DFT results

We ran DFT-r2SCAN on Pd<sub>12</sub>CuIn<sub>3</sub> (space group P4/mmm, tetragonal) and found that its interband ε2 (3 eV) is 9.8 and its interband ε2 (5 eV) is 5.7.

We ran DFT-r2SCAN on Ca<sub>2</sub>Au<sub>3</sub>Sn (space group Fmmm, orthorhombic) and found that its resistivity times mean free path along worst axis is 30.5 ×10⁻¹⁶ Ω m².

We ran r2SCAN+rVV10 on ErSeI (space group Pmmn, orthorhombic) and found that its hole mass (along a) is 0.69 m_e, its hole mass (along b) is 0.74 m_e and its hole mass (along c) is 0.98 m_e.

We ran DFT-r2SCAN on Cu<sub>4</sub>Zn<sub>5</sub>Ga (space group C2/m, monoclinic) and found that its bulk modulus is 111 GPa.